Calculated properties

Crystal; Space group; Case; Functional; Result
PtWZn; F-43m, cubic; -; r²SCAN; formation energy from the elements 0.05 eV atom⁻¹
HfTa; Cmmm, orthorhombic; (011) surface plane; r²SCAN; WF 3.60 eV
Bi2OSr4; I4/mmm, tetragonal; elements: metals; r²SCAN; minimum swap energy ΔE_swap over pairs of unlike atoms 6.49 eV
GaIr2Ta; P4/mmm, tetragonal; -; r²SCAN; "ρ_calc 17.45 g/cc; energy above the convex hull of competing phases 195 meV/atom; cohesive energy per atom 6.72 eV atom⁻¹; density of states at the Fermi level 0.55 per eV per atom"
CaHf2N3; P-3m1; -; r²SCAN, for its lowest face; "surface formation energy per unit area 1.36 J m⁻²; work function 1.74 eV"
AlCaGaSi; P-3m1, trigonal; -; r²SCAN; "ρ_calc 3.15 g/cc; cohesive energy per atom 3.73 eV atom⁻¹; density of states at the Fermi level 0.201 per eV per atom"
Cd5CuMg17S24Tl; P1, triclinic; -; r²SCANh; theoretical energy band gap 1.77 eV
AlO6Ti2V; R3, rhombohedral; -; r²SCAN; magnetization M 0.00 μB per atom
GeSc2Se14Zr5; P-1, triclinic; -; r²SCAN; "particle elongation (Gibbs–Wulff construction) 1.07; flatness of the equilibrium crystal shape 6.49; proportion of the equilibrium particle surface occupied by the dominant facet type 77 %"
SrPoO3; Pna21; -; r²SCAN; bulk modulus B0 53 GPa
Ge3Y5; P63/mcm, hexagonal; -; r²SCAN; cell volume per atom 25.2 Å³/atom
O30PdZn29; Cm, monoclinic; -; r²SCAN; magnetization M 0.00 μB per atom